Simulation summary

At the LC-ωPBE-D3(BJ)/SMD//B3LYP-D4 level, the aqueous cleavage of the B-O bond of [B(OH)F2-OSiH3]⁻ (a cluster model of borosilicate glass) by water (3 further explicit waters, in pure water, dissociative path) (remark: this method missed its lab check; rough, as its top isn't a saddle) shows a Gibbs free energy barrier at 25 °C (largest rise from the reactants or any preceding minimum) of 113.6 kJ/mol and a log10 of the Eyring rate constant per bond (s⁻¹) in pure water at 25 °C of -7.1.

At the LC-ωPBE-D3(BJ)/SMD//B3LYP-D4 level, the aqueous cleavage of the B-N bond of B(NH2)(OH)-NHB(NH2)2 (a cluster model of boron nitride) by acid hydrolysis with H3O⁺ (associative attack at 1 molar etchant, with 3 more water molecules included explicitly) (remark: this method missed its lab check; probably overstates the barrier, as another protonated group would leave first) shows a Gibbs free energy barrier at 25 °C (largest rise from the reactants or any preceding minimum) of 47.7 kJ/mol and a log₁₀(k_TST/s⁻¹) per bond (25 °C, [etchant] = 1 M) of 4.4.

According to PBE0-D3(BJ)/SMD//B3LYP-D4, Si nitride Si-N scission by HF (Si(NH2)2F-NHSiH3 cluster, aqueous phase) (1 further explicit water, etchant at 1 mol/L, associative path) (remark: this method missed its lab check; probably overstates the barrier, as another protonated group would leave first; ωB97M-V's Si-N barriers are far below those from measured etch rates) has a Gibbs free energy barrier at 25 °C (largest rise from the reactants or any preceding minimum) of 74.5 kJ/mol and a log₁₀(k_TST/s⁻¹) per bond (25 °C, [etchant] = 1 M) of -0.3.

According to ωB97M-V/C-PCM//B3LYP-D4, the rupture of the Si–H bond in Si(OH)2F-H on reaction with F⁻ in aqueous medium (explicit solvation by 3 further H2O, 1 mol dm⁻³ etchant, associative mechanism as an alternative to the lowest route found) (remark: this method missed its lab check) has a Gibbs free energy barrier at 25 °C (largest rise from the reactants or any preceding minimum) of 85.0 kJ/mol.

At the r2SCAN-D4/SMD//B3LYP-D4 level, the aqueous cleavage of the Si-N bond of Si(SiH3)(NH2)2-NHSiH3 (a cluster model of silicon-rich nitride) by HF2⁻ (associative attack at 1 molar etchant, with 3 more water molecules included explicitly) (remark: this method missed its lab check; probably overstates the barrier, as another protonated group would leave first; ωB97M-V's Si-N barriers are far below those from measured etch rates) shows a Gibbs free energy barrier at 25 °C (largest rise from the reactants or any preceding minimum) of 70.1 kJ/mol and a log₁₀(k_TST/s⁻¹) per bond (25 °C, [etchant] = 1 M) of 0.5.

At the DLPNO-CCSD(T)/CBS//B3LYP-D4 plus ωB97M-V/SMD solvation level, the aqueous GeF3-SiH3 + HF reaction (Ge–Si cleavage, SiGe cluster model) (explicit solvation by 3 further H2O, 1 mol dm⁻³ etchant, associative mechanism as an alternative to the lowest route found) (remark: this method missed its lab check; ωB97M-V's barriers for Ge and SiGe are far above those from measured etch rates) shows a Gibbs free energy barrier at 25 °C (largest rise from the reactants or any preceding minimum) of 213.3 kJ/mol.

According to ωB97M-V/C-PCM//B3LYP-D4, the aqueous cleavage of the Si-Si bond of Si(OSiH3)3-SiH3 (a cluster model of silicon under its native oxide) by F⁻ (associative attack at 1 molar etchant, with 3 more water molecules included explicitly) (remark: this method missed its lab check) has a Gibbs free energy barrier at 25 °C (largest rise from the reactants or any preceding minimum) of 65.0 kJ/mol and a log₁₀(k_TST/s⁻¹) per bond (25 °C, [etchant] = 1 M) of 1.4.

According to ωB97M-V/C-PCM//B3LYP-D4, the aqueous reaction of water with the SiGe model cluster GeHF2-SiH3 that breaks the Ge–Si bond (3 additional explicit water molecules, pure water, associative mechanism) (remark: this method missed its lab check; ωB97M-V's barriers for Ge and SiGe are far above those from measured etch rates) has a Gibbs free energy barrier at 25 °C (largest rise from the reactants or any preceding minimum) of 177.3 kJ/mol and a log10 of the Eyring rate constant per bond (s⁻¹) in pure water at 25 °C of -18.3.

At the ωB97M-V/SMD//B3LYP-D4 level, the aqueous cleavage of the Si-N bond of Si(OH)-NH at a corner of the cage Si4(NH)6, whose other corners bear H (a cluster model of silicon nitride) by water (pure water, 3 explicit water molecules added, direct reaction, no adduct formed) (remark: this method missed its lab check; ωB97M-V's Si-N barriers are far below those from measured etch rates) shows a Gibbs free energy barrier at 25 °C (largest rise from the reactants or any preceding minimum) of 57.5 kJ/mol and a log10 of the Eyring rate constant per bond (s⁻¹) in pure water at 25 °C of 2.7.

At the ωB97M-V/SMD//B3LYP-D4 level, the aqueous GeH(OH)2-SiH3 + HF reaction (Ge–Si cleavage, SiGe cluster model) (associative attack at 1 molar etchant, with 3 more water molecules included explicitly) (remark: this method missed its lab check; ωB97M-V's barriers for Ge and SiGe are far above those from measured etch rates) shows a Gibbs free energy barrier at 25 °C (largest rise from the reactants or any preceding minimum) of 157.0 kJ/mol, a log₁₀(k_TST/s⁻¹) per bond (25 °C, [etchant] = 1 M) of -14.7 and a log_10 of the second-order transition-state theory rate constant per bond in M⁻¹ s⁻¹ (25 °C, dilute limit) of -14.7.

At the ωB97M-V/SMD//B3LYP-D4 level, the aqueous cleavage of the Si-O bond of Si(OH)2-O in the ring Si(OH)2O(Si(OH)2O)2 (a cluster model of strained SiO2) by H3PO4 (associative attack at 1 molar etchant, with 3 more water molecules included explicitly) (remark: this method missed its lab check) shows a Gibbs free energy barrier at 25 °C (largest rise from the reactants or any preceding minimum) of 75.4 kJ/mol, a log₁₀(k_TST/s⁻¹) per bond (25 °C, [etchant] = 1 M) of -0.4 and a log_10 of the second-order transition-state theory rate constant per bond in M⁻¹ s⁻¹ (25 °C, dilute limit) of -0.4.

According to ωB97M-V/C-PCM//B3LYP-D4, the aqueous cleavage of the Si-N bond of Si(OH)2-NH in the ring Si(OH)2NH(SiH2NH)2 (a cluster model of silicon nitride) by water (helped by H3PO4) (3 further explicit waters, etchant at 1 mol/L, associative path) (remark: this method missed its lab check; ωB97M-V's Si-N barriers are far below those from measured etch rates) has a Gibbs free energy barrier at 25 °C (largest rise from the reactants or any preceding minimum) of 49.5 kJ/mol and a log₁₀(k_TST/s⁻¹) per bond (25 °C, [etchant] = 1 M) of 4.1.

According to PBE0-D3(BJ)/SMD//B3LYP-D4, the aqueous cleavage of the In-O bond of In(OH)2(H2O)-OGa(OH)2(H2O) (a cluster model of an oxide of In, Ga, Zn or Sn, such as IGZO or ITO) by H3PO4 (3 additional explicit water molecules, 1 M etchant, pathway in which the metal first binds the incoming group) (remark: this method missed its lab check; the metal has fewer neighbors than in many solids, so may react far more easily than its film; the metal may hold too few waters; ωB97M-V's barriers on metals are below measured ones; forms with a further bridge, which can be much lower, were left out) has a Gibbs free energy barrier at 25 °C (largest rise from the reactants or any preceding minimum) of 39.3 kJ/mol and a log₁₀(k_TST/s⁻¹) per bond (25 °C, [etchant] = 1 M) of 5.9.

According to PBE0-D3(BJ)/SMD//B3LYP-D4, the aqueous cleavage of the B-O bond of [B(OH)3-OSiH3]⁻ (a cluster model of borosilicate glass) by F⁻ (extra explicit H2O: 3, etchant: 1 mol/L, mechanism: dissociative) (remark: this method missed its lab check; continuum solvation is poor at so high a charge) has a Gibbs free energy barrier at 25 °C (largest rise from the reactants or any preceding minimum) of 58.0 kJ/mol and a log₁₀(k_TST/s⁻¹) per bond (25 °C, [etchant] = 1 M) of 2.6.

According to r2SCAN-D4/SMD//B3LYP-D4, the aqueous cleavage of the B-N bond of B(OH)2-NHB(NH2)2 (a cluster model of boron nitride) by HF2⁻ (associative attack at 1 molar etchant, with 3 more water molecules included explicitly) (remark: this method missed its lab check) has a Gibbs free energy barrier at 25 °C (largest rise from the reactants or any preceding minimum) of 51.4 kJ/mol and a log₁₀(k_TST/s⁻¹) per bond (25 °C, [etchant] = 1 M) of 3.8.

At the r2SCAN-D4/SMD//B3LYP-D4 level, the aqueous cleavage of the Si-O bond of Si(OPO(OH)2)(OSiH3)2-OSiH3 (a cluster model of SiO2) by HF with H3O⁺ (explicit solvation by 3 extra waters, 1 molar etchant in preassociated form, associative channel) (remark: this method missed its lab check) shows a Gibbs free energy barrier at 25 °C (largest rise from the reactants or any preceding minimum) of 40.8 kJ/mol and a log10 of the reaction rate per bond in 1/s from the Eyring equation at 25 °C with the preassociated etchant complex at 1 M of 5.6.